According to AM05, PtSrAs (space group I4<sub>1</sub>md) has a formation energy from the elements of -0.98 eV atom⁻¹. According to DD-RSH-CAM, ordered Mg<sub>0.6</sub>Zn<sub>0.4</sub>Se<sub>0.4</sub>Te<sub>0.6</sub> (space group R3m) (+1% isotropic strain within the (10-10) plane) has a computed minimum direct band gap of 2.304 eV. According to HSE06, Sc<sub>3</sub>LaN<sub>4</sub> (space group P4/mmm) has a computed bandgap energy of 0.00 eV. At the LDA level, YLuAl2 (space group P4/mmm) shows a cell volume per atom of 21.1 A^3/atom. At the GFN1-xTB (tight binding) level, Be4SeTe3 (space group P-4m2) (at 4 GPa) shows a wavenumber of the lowest-lying optical phonon at the Brillouin zone centre (negative if imaginary) of 94.66 cm^-1. According to r2SCAN, Pb<sub>2</sub>Ru (space group I4/mcm) (under an applied pressure of 4.5 GPa) has a cell volume per atom of 21.0 A^3/atom. At the PBEsol level, GaTl<sub>2</sub>LiF<sub>6</sub> (space group P-3m1) (remark: doubtful) shows a directionally averaged hole effective mass (harmonic mean) of 1.576 mₑ. At the LDA level, WC-type TaC shows an electronic density of states near the Fermi level (within about 0.2 eV) of 0.790 states/eV per atom and an average band velocity magnitude at E<sub>F</sub> of 3.833 10⁵ m/s.